| crystal | symmetry | system | theory | remark | surface energy σ [J/m2] |
|---|---|---|---|---|---|
| RaCuN | P4/mmm | (001) surface | r2SCAN+rVV10 | perhaps lowered by a distortion | 0.64 |
| (1 1 2)-oriented LaAg$_2$Si$_2$ surface | I4/mmm, No. 139 | - | PBE | - | 1.03 |